When GeBi$_2$Se$_4$ (R$\bar{3}$m, rhombohedral) is calculated with r²SCAN, the m$_e$* is 0.17 m_e.
When CsRbBr$_2$F$_{12}$ (R$\bar{3}$m, rhombohedral) is calculated with vdW-DF (remark: doubtful: the result may owe much to the strain of another method's geometry), the m$_e$* is 4.12 m_e.